Compound & Method & Shortest distance across [Å] & Interface dipole [eV] \\
\hline
tetragonal TaO$_2$(110) deposited on cubic PbTiO$_3$(100) & r2SCAN+rVV10 & 1.91 & 0.54 \\
TiSi$_2$(010) (Cmcm) deposited on tetragonal ZnP$_2$(001) & r2SCAN+rVV10 & 2.56 & -0.47 \\
Pm-3m HoHg(100) on P63mc CdSe(11-20) & r2SCAN+rVV10 & 2.84 & -1.02 \\
ε-Ni$_3$N(10$\bar{1}$1) deposited on B3 AlSb(110) & r2SCAN+rVV10 & 2.34 & 0.11 \\
orthorhombic TiSi(110) deposited on cubic GeTe(110) & r2SCAN+rVV10 & 2.44 & -0.40 \\
trigonal Ag$_2$F(01$\bar{1}$1) deposited on cubic ScPdSb(110) & r2SCAN+rVV10 & 1.96 & 0.67 \\
P-3m1 NiTe2(0001) on R-3 CrCl3(0001) & r2SCAN+rVV10 & 3.57 & -0.39 \\
hexagonal Ti(0001) deposited on zinc-blende BN(110) & r2SCAN+rVV10 & 1.95 & -0.70 \\